InNbS2 (space group P-6m2) was studied in DFT-r2SCAN, where its spin polarisation of the current, negative for the minority spin equals 0.00 %, its lowest plasma frequency of any direction equals 2.57 eV, its highest plasma frequency of any direction equals 3.37 eV, its resistivity times mean free path equals 25.9 10⁻¹⁶ Ω m², its resistivity times mean free path, along the best axis equals 22.4 10⁻¹⁶ Ω m² and its resistivity times mean free path, along the worst axis equals 37.6 10⁻¹⁶ Ω m². K4Pt (space group R-3m) was studied in r2SCAN+rVV10, where its spin polarisation of the current, negative for the minority spin equals 0.00 %, its root-mean-square Fermi velocity equals 4.35 10⁵ m/s, its lowest plasma frequency of any direction equals 1.70 eV, its resistivity times mean free path equals 58.9 10⁻¹⁶ Ω m², its resistivity times mean free path, along the best axis equals 53.3 10⁻¹⁶ Ω m² and its resistivity times mean free path, along the worst axis equals 74.6 10⁻¹⁶ Ω m². Within DFT-r2SCAN, BC (space group Fm-3m) is found to have a spin polarisation of the current, negative for the minority spin of 0.00 %, a lowest plasma frequency of any direction of 13.56 eV, a highest plasma frequency of any direction of 13.56 eV, a resistivity times mean free path of 3.8 10⁻¹⁶ Ω m², a resistivity times mean free path, along the best axis of 3.8 10⁻¹⁶ Ω m² and a resistivity times mean free path, along the worst axis of 3.8 10⁻¹⁶ Ω m². Within DFT-r2SCAN, Ta5ZnGe2 (space group I4/mcm, no. 140) is found to have a spin polarisation of the current, negative for the minority spin of 0.00 %, a lowest plasma frequency of any direction of 2.84 eV, a highest plasma frequency of any direction of 3.30 eV, a resistivity times mean free path of 21.0 10⁻¹⁶ Ω m², a resistivity times mean free path, along the best axis of 19.5 10⁻¹⁶ Ω m² and a resistivity times mean free path, along the worst axis of 24.5 10⁻¹⁶ Ω m².